{"compound": "free-standing HfO2 slab (parent phase: monoclinic P21/c, orientation: (001), cation layers: 8)", "system": "clean slab", "method": "HSE06 on r2SCAN+rVV10 geometries", "remark": "not checked against measurements", "surface energy (mean of both faces) [J/m2]": 1.62, "energy relative to the bulk monoclinic (P21/c) phase [meV per cation]": 332.5, "magnitude of the difference between its faces' vacuum levels [eV]": 0.01}
{"compound": "a free-standing (010) film of 6 cation layers cut from polar orthorhombic (Pca21) ZrO2", "system": "polar axis c, with 1 HCl taken up on each face per 27 Å² cell", "method": "r2SCAN+rVV10", "remark": "not checked against measurements", "surface energy (mean of both faces, relative to the crystal and free HCl at 0 K) [J/m2]": 0.78, "energy relative to the bulk monoclinic (P21/c) phase and free HCl at 0 K [meV per cation]": 252.7, "energy of the crystal that it was cut from relative to the bulk monoclinic (P21/c) phase [meV per cation]": 34.8, "energy change from the bare film (per HCl taken up, negative if favorable) [eV]": -2.195}
{"compound": "free-standing Hf0.5Zr0.5O2 slab (parent phase: monoclinic P21/c, orientation: (011), cation layers: 8)", "system": "alternating planes of hafnium and zirconium, lateral lattice allowed to relax, areas as originally cut, pristine surfaces", "method": "r2SCAN on r2SCAN+rVV10 geometries", "remark": "not checked against measurements", "surface energy (mean of both faces) [J/m2]": 1.64, "energy relative to the bulk monoclinic (P21/c) phase [meV per cation]": 482.3, "magnitude of the difference between its faces' vacuum levels [eV]": 0.01}